First-principles data

- InN:Si (P6₃mc) with [Si] = 4.5×10²⁰ cm⁻³ (1.39% of In sites), periodic array of neutral dopants, at the undoped r2SCAN lattice, no spin-orbit coupling: r2SCAN meta-GGA (remark: not checked against measurements) number of free electrons per dopant 1
- cubic SrTiO3 (Pm-3m) containing 6.2×10²⁰ cm⁻³ substitutional Nb on Ti sites (3.7% site fraction), periodic array of neutral dopants, at the undoped r2SCAN lattice, no spin-orbit coupling: r2SCAN meta-GGA (remark: not checked against measurements; forms that distort the whole host were lower) number of free electrons per dopant 1
- In2O3 (Ia-3) with Pb on 1.56% of the In sites (4.8×10²⁰ cm⁻³), periodic array of neutral dopants, site beside 6 O, at the undoped r2SCAN lattice, site symmetry 2, no spin-orbit coupling: r2SCAN meta-GGA (remark: not checked against measurements; another form is close in energy, and other methods may prefer it; one dopant per cell can't show mixed charge states) number of free electrons per dopant 1
- BP (F-43m) at 3.12% S occupancy of the P site (1.3×10²¹ S atoms per cm³), periodic array of neutral dopants, at the undoped r2SCAN lattice, no spin-orbit coupling: HSE06 on r2SCAN geometries (remark: not checked against measurements) number of free electrons per dopant 1, computed band gap of the undoped host 1.961 eV